Calculated properties

Q: What does PET-MAD-S 1.6 (machine-learned potential) give for PbBe4SSe4 (space group I-4m2)?
A: The mean atomic volume is 20 Å^3/atom.